When Ca2Ti3O8 in C2/m, #12 is calculated with DFT-HSE06, the theoretical smallest valence-to-conduction band separation at the same k-point is 4.69 eV, the ρ is 3.67 g/cm^3 and the decomposition energy ΔE_d (compound minus competing phases) is -5 meV atom⁻¹.
We ran r2SCANh on AgCuHgSnSe4 in I-4, #82 and found that its theoretical smallest valence-to-conduction band separation at the same k-point is 0.23 eV, its ρ is 6.39 g/cm^3 and its decomposition energy ΔE_d (compound minus competing phases) is 1 meV atom⁻¹.
We ran DFT-HSE06 on ordered Hg0.8Cd0.2S in P3m1, #156 and found that its theoretical smallest valence-to-conduction band separation at the same k-point is 0.66 eV and its theoretical E_g^SOC is 0.63 eV.
We ran DFT-HSE06 on Na5YO4 in Immm and found that its theoretical smallest valence-to-conduction band separation at the same k-point is 3.58 eV.